Calculated properties

[r2SCAN] OsRuV6 (Pm-3): density = 9.25 g/cm³, energy above competing phases = 29 meV/atom, cohesive energy = 5.65 eV/atom, states at Fermi level = 0.82 per eV per atom